SSe2Y2 (space group R-3m, No. 166) / rVV10 / lowest optical phonon frequency at Γ (imaginary shown as negative) 53.65 cm^-1
CdMg3S2Te2 (space group Pm, No. 6), +1.5% equibiaxial strain in (001), other strain components zero / DFT (r2SCAN) / lowest optical phonon frequency at Γ (imaginary shown as negative) 45.09 cm^-1 / mean electronic dielectric constant ε_∞ 4.895 / direction-averaged n(0) 2.212
Ag2Cu2LaMg (space group P-3m1, No. 164), same cell size and shape as MgLaAg2Zn2 / DFT (r2SCAN) / lowest optical phonon frequency at Γ (imaginary shown as negative) 58.45 cm^-1
CoMn2Ni (space group P4/mmm, No. 123), same cell size and shape as CoPt2Ni / SevenNet-l3i5 (machine-learned potential) / lowest optical phonon frequency at Γ (imaginary shown as negative) 83.56 cm^-1